Computed values

formula & symmetry & system & method & remark & result \\
\hline
MnCo4Al5 & P4/mmm & uniaxial strain ε = +1.5% along [100] & PBEsol+SOC & - & net magnetic moment μ 0.17 Bohr magnetons per atom \\
cubic hafnium(IV) nitride & I-43d & +3% biaxial strain parallel to (110), zero out-of-plane strain & PET-MAD-S 1.6 (machine-learned potential) & - & E(ε) − E(0) 25.04 meV per atom; mean in-plane normal stress in the tension-positive convention 10.18 GPa \\
Sr2BiSbO6 & R-3 & - & r2SCAN meta-GGA & - & computed lowest direct band-gap energy E_dir 3.364 eV \\
CrSiO3 & Pmma & spins up-up-down & SCAN0 & - & computed bandgap energy 4.42 eV \\
FePt9Cu2 & P4/mmm & - & r2SCAN meta-GGA & - & net magnetic moment μ 0.38 Bohr magnetons per atom \\
NbVRu3Si2 & R3m & +3% biaxial strain in the (0001) plane, other dimensions held & DFT (PBEsol) & - & density of electronic states g(E) within roughly 0.2 eV on either side of the Fermi level 0.120 states/eV per atom; E(ε) − E(0) 41.82 meV per atom; mean in-plane normal stress in the tension-positive convention 14.57 GPa \\
HfTiP & P-62m & - & r2SCAN meta-GGA & - & density of electronic states g(E) within roughly 0.2 eV on either side of the Fermi level 0.842 states/eV per atom \\
TaWMo4CoIr & Pmm2 & - & r2SCAN meta-GGA & - & net magnetic moment μ 0.34 Bohr magnetons per atom \\
yttrium fluoroselenide & P63/mmc & lattice fixed to that of YSF & r2SCANh & - & computed bandgap energy 2.99 eV \\
Zr2In2C & R-3m & - & HSE06 hybrid DFT & - & computed bandgap energy 0.00 eV \\
V3W5 & Im-3m & - & MS-B86bl & doubtful: it includes the strain energy of another functional's geometry & formation enthalpy -0.11 eV atom⁻¹ \\
Tl2SeCl4Br2 & I4/mmm & (001) biaxial strain, ε = -1.5% & SCAN & - & hole effective mass (harmonic mean over directions) 6.100 m_0 \\